Computed values

tetragonal PuNTe [P4/nmm, #129], +3% biaxial strain in the (001) plane | r2SCAN meta-GGA | DOS within ~0.2 eV of E_F: 0.572 states/eV per atom | degree of spin polarisation around E_F: 28.78 % | maximum site-projected spin moment: 4.066 Bohr magnetons
tetragonal neptunium [P4/nmm, #129], +1.2% biaxial strain in the (001) plane | GGA-PBEsol | DOS within ~0.2 eV of E_F: 2.273 states/eV per atom | mean Fermi speed: 2.031 10⁵ m/s | average in-plane stress (σ_xx + σ_yy)/2 (tensile > 0): 5.591 GPa
hexagonal TiMnAs [P-62m, #189] | r2SCAN meta-GGA (remark: doubtful) | DOS within ~0.2 eV of E_F: 0.733 states/eV per atom | degree of spin polarisation around E_F: -55.67 % | maximum site-projected spin moment: 3.170 Bohr magnetons
tetragonal Ca2CrO4 [I4/mmm, #139] | optPBE-vdW | DOS within ~0.2 eV of E_F: 0.371 states/eV per atom | degree of spin polarisation around E_F: 90.84 % | maximum site-projected spin moment: 1.783 Bohr magnetons
VRe7 [P4/mmm] | HSE12 | DOS within ~0.2 eV of E_F: 0.506 states/eV per atom
trigonal ScInPo2 [P-3m1, #164] | GGA-PBEsol | DOS within ~0.2 eV of E_F: 0.191 states/eV per atom | mean Fermi speed: 5.115 10⁵ m/s | VRH shear modulus G: 18.09 GPa | Young's modulus (Voigt–Reuss–Hill average): 46.46 GPa | elastic constant C11: 52.44 GPa | elastic constant C12: 22.51 GPa
tetragonal CoCuAl2 [P4/mmm, #123] | DFT-LDA | DOS within ~0.2 eV of E_F: 0.520 states/eV per atom | mean Fermi speed: 4.374 10⁵ m/s | maximum site-projected spin moment: 0.079 Bohr magnetons
tetragonal Fe5PtCoNi3 [P4mm, #99], +1.6% biaxial strain in the (001) plane | GGA-PBEsol | DOS within ~0.2 eV of E_F: 0.903 states/eV per atom | degree of spin polarisation around E_F: -57.72 % | maximum site-projected spin moment: 2.703 Bohr magnetons | strain-induced change in total energy: 3.934 meV per atom | average in-plane stress (σ_xx + σ_yy)/2 (tensile > 0): 2.811 GPa